| Compound | Symmetry | Case | Theory | Computed electronic band gap [eV] | experimental value |
|---|---|---|---|---|---|
| CsAgTeS3 | P21/c, no. 14 | - | HSE06 | 2.60 | CsAgTeS3 (β-KAgTeS3 type): band gap 2.4 eV |
| RuPtP | - | thin (110)-oriented layer, approx. thickness 8 Å, Au instead of the outermost Pt | HSE06 | 0.00 | - |
| Sc2BiO | P4/nmm | (100) surface, 10.5 Å film | HSE06 | 0.00 | - |
| Ti2Pt | I4/mmm | (100) surface, 11.0 Å film | r2SCAN | 0.00 | - |